DFT results

With HSE06 on r2SCAN geometries, we obtain for a Ga atom (bonded to 4 O; 3.62 Å from the defect) at an O vacancy (charge +2; the missing O was bonded to 2 Ga and 1 Zn; nearest metals Ga at 1.8 Å, Zn at 2.4 Å, Ga at 2.5 Å, Ga at 3.2 Å and Ga at 3.5 Å) in amorphous Ga-Zn oxide (Ga:Zn = 5:1) (remark: such values missed their lab check; a learned potential made the glass) a nuclear quadrupole coupling constant C_Q of ⁷¹Ga of 24.6 MHz.